DFT results

compound & symmetry & method & remark & largest atomic magnetic moment [μ_B] & net magnetization [T] & min(E_non-FM) − EFM [meV per magnetic atom] \\
\hline
CoTiF8 & Imm2 & r2SCAN+U & the magnetic order is undecided & 0.77 & 0.10 & 0.0 \\
Rb2BaCrI6 & P2_1/c & r2SCAN+rVV10 & the magnetic order is undecided & 3.71 & 0.11 & 0.0 \\